DFT results

Crystal & Symmetry & Functional & Result \\
\hline
HfTe2 (hafnium telluride) & P63mc & r2SCAN+rVV10 & modulus of rigidity (G) 16.9 GPa; Young's modulus (Y) 41.9 GPa; Poisson's ratio ν 0.24; mass density 7.65 g/cm^3; bulk modulus 24.3 GPa; elastic anisotropy index Aᵁ 2.6 \\
Sn2O(C4O4)·H2O & C2/m & r2SCAN+rVV10 & modulus of rigidity (G) 15.9 GPa; Young's modulus (Y) 41.7 GPa; Poisson's ratio ν 0.31; mass density 3.71 g/cm^3; bulk modulus 28.4 GPa; elastic anisotropy index Aᵁ 3.3 \\
C14H17NO2S3 & P-1 & r2SCAN+rVV10 & mean Bader atomic volume of carbon 9.5 Å^3; mean Bader atomic volume of hydrogen 6.6 Å^3; mean Bader atomic volume of oxygen 17.3 Å^3; mean Bader atomic volume of nitrogen 11.2 Å^3; mean Bader atomic volume of sulfur 20.7 Å^3 \\
Rb2Cu3RhF12 (rubidium copper rhodium fluoride) & R-3m & r2SCAN+U & first-neighbor distance r(Cu–F) 1.90 Å; first-neighbor distance r(Rh–F) 1.92 Å; first-neighbor distance r(Rb–F) 2.95 Å \\